tetragonal Ca3Al2O6 (tricalcium aluminate) in I4/mmm by r2SCAN → calculated electronic band gap 3.22 eV
tetragonal AgAcOS in P4/nmm by HSE06 → calculated electronic band gap 2.19 eV
orthorhombic PbAl2O4 (lead aluminate) in Ama2 by r2SCAN → calculated electronic band gap 4.47 eV
triclinic Ga7InO12 in P-1 by r²SCANh → calculated electronic band gap 3.78 eV
tetragonal CdMgS2 in P-4m2 by HSE06 → calculated electronic band gap 3.15 eV
orthorhombic Hf2MgN3 in Immm by r2SCAN → calculated electronic band gap 0.00 eV
cubic PoO2 (polonium dioxide) in Fm-3m by r²SCAN+rVV10 → calculated electronic band gap 1.92 eV
tetragonal BeCu2GeSe4 in I-4 by DD-r²SCANH with spin-orbit coupling → calculated electronic band gap 1.34 eV
cubic In6PtGe2O9 in Fm-3m by DD-r²SCANH with spin-orbit coupling → calculated electronic band gap 2.97 eV
tetragonal SnBeCu2Te4 in I-4 by r²SCANh → calculated electronic band gap 0.81 eV
Cu2HgSiS4 in Pmn21 by DD-RSH-CAM with spin-orbit coupling → calculated electronic band gap 2.14 eV
hexagonal Nb2Ba4O9 in P63/m by r²SCANh → calculated electronic band gap 4.98 eV
monoclinic RbSH (rubidium hydrosulfide) in P21/m by G0W0 with spin-orbit coupling → calculated electronic band gap 5.77 eV
monoclinic V3Sc2O8 in C2/m by HSE06 → calculated electronic band gap 1.92 eV
cubic antiperovskite Mg3AsN by DD-r²SCANH with spin-orbit coupling → calculated electronic band gap 2.55 eV
tetragonal AuWTi in P4/nmm by r2SCAN → calculated electronic band gap 0.00 eV